Computed values

A surface Y atom (bonded to 5 O, and to Br of the adsorbate; 0.9 Å below the adsorbate-free surface's top heavy atom; one of 3 alike) beside reacted HBr (split into Br (on Y) and H (on O)) on clean (111) facet of bixbyite-structured Y2O3 (coverage 0.52 per nm²) was studied in HSE06 ΔSCF on r2SCAN+rVV10 geometries (remark: its lab check passed, but had no case like this; other products may be lower; less sure for a transition metal in a compound), where its Y 3d5/2 relative binding energy (substrate line set to zero) equals 0.29 eV.